DFT results

r2SCAN predicts that a neutral vacant Mg site (site 2 of 4) in Mg3Pd [P63cm, no. 185] (cell size N_atoms = 24) has an average outward displacement of the defect's nearest neighbors of -0.146 angstrom and a displacement d_max of the most displaced host atom of 0.777 angstrom.
r2SCAN gives a neutral Hf-on-Sb antisite (next to 3 Hf and 3 Zr) in ordered Hf0.25Zr0.75Sb0.5As0.5 [P3m1, no. 156] (cell size N_atoms = 32) an average outward displacement of the defect's nearest neighbors of 0.049 angstrom and a displacement d_max of the most displaced host atom of 0.053 angstrom.
r2SCAN predicts that a neutral vacant B site in LaRh2PtB [P4/mmm, no. 123] (cell size N_atoms = 30) has an average outward displacement of the defect's nearest neighbors of -0.045 angstrom and a displacement d_max of the most displaced host atom of 0.167 angstrom.
r²SCAN+rVV10 predicts that a neutral Se-on-Ta antisite in Hf2TaS4Se2 [P3m1] (36-atom cell) has an average outward displacement of the defect's nearest neighbors of 0.086 angstrom and a displacement d_max of the most displaced host atom of 0.372 angstrom.